Formula, Space group, System, Method, Result
Cu3Al, P63/mmc, -, r²SCAN, least unscreened plasma energy over polarisations 7.68 eV; lowest plasmon 13.83 eV
Ba3BN3, P4/mmm, -, HSE06 with spin–orbit coupling, "undoped conductivity over relaxation time (a, 600 K) 2.3e-05 ×10¹⁸ per Ω m s; undoped conductivity over relaxation time (c, 600 K) 3.8e-06 ×10¹⁸ per Ω m s"
Y2CrCoSi2C, Cm, -, r2SCAN with spin–orbit coupling, magnetic anisotropy constant 0.058 MJ/m³; magnetic anisotropy energy 0.040 meV per magnetic atom
ZrAuIn2, P4/mmm, 197Au Mössbauer spectrum, r²SCAN, quadrupole splitting (Au) 1.94 mm/s; field gradient Vzz (Au) 18.3 ×10²¹ V/m²; field gradient's asymmetry (Au) 0.00